Calculated properties

BiSiS3 (R-3); optB86b-vdW; magnetic moment: 0.00 μB per atom
Ag2AuSn5P6 (I-42m); r2SCAN meta-GGA; magnetic moment: 0.00 μB per atom
ScTe (scandium monotelluride) (P4/nmm, No. 129); r2SCAN+rVV10; magnetic moment: 0.00 μB per atom
Li4TaNb3O12 (R3); HSE06 hybrid DFT; magnetic moment: 0.00 μB per atom
Ti3CN2 (Immm, No. 71); r2SCAN meta-GGA; magnetic moment: 0.00 μB per atom
BiCuOTe (bismuth copper oxytelluride) (P4/nmm, No. 129); r2SCAN meta-GGA; magnetic moment: 0.00 μB per atom
Cu2B2SeS3 (C2, No. 5); r2SCAN meta-GGA; magnetic moment: 0.00 μB per atom
BeWO4 (beryllium tungstate) (I4_1/amd, No. 141); HSE06 hybrid DFT; magnetic moment: 0.00 μB per atom
Li3MgGe3O8 (R-3m, No. 166); r2SCAN meta-GGA; magnetic moment: 0.00 μB per atom
LiNbO3 (lithium metaniobate) (Pca2_1, No. 29); r2SCAN meta-GGA; magnetic moment: 0.00 μB per atom
Y5RhAu9 (I4mm, No. 107); r2SCAN meta-GGA; magnetic moment: 0.00 μB per atom
Tl2MgTe2 (R-3m, No. 166); rev-vdW-DF2; magnetic moment: 0.00 μB per atom
CaIn4Pb5 (Cmmm, No. 65); r2SCAN meta-GGA; magnetic moment: 0.00 μB per atom
HgS (mercury(II) sulfide) (Pa-3, No. 205); HSEsol; magnetic moment: 0.00 μB per atom
CaAsP2 (P-1); r2SCAN meta-GGA; magnetic moment: 0.00 μB per atom
In2GeTe3 (Immm, No. 71); r2SCAN+rVV10; magnetic moment: 0.00 μB per atom
Ba2Mg2TiP4 (P42/mcm); r2SCAN+rVV10; magnetic moment: 0.00 μB per atom
BaMoO4 (barium molybdate(VI)) (P2_1/c, No. 14); r2SCAN+U; magnetic moment: 0.00 μB per atom
Sb2O3 (antimony sesquioxide) (Fd-3m, No. 227); r2SCAN+rVV10; magnetic moment: 0.00 μB per atom
AgSi2BP4 (I-42m, No. 121); HSE06+D3; magnetic moment: 0.00 μB per atom
Mg4Ti7VO16 (R-3m, No. 166); r2SCAN meta-GGA; magnetic moment: 0.00 μB per atom
Cs2SnSb2 (Ibam); r2SCAN+rVV10; magnetic moment: 0.00 μB per atom
Ga2Ge2SeS (P3m1, No. 156); r2SCAN+D4; magnetic moment: 0.00 μB per atom
SiC (P6222); r2SCANh; magnetic moment: 0.00 μB per atom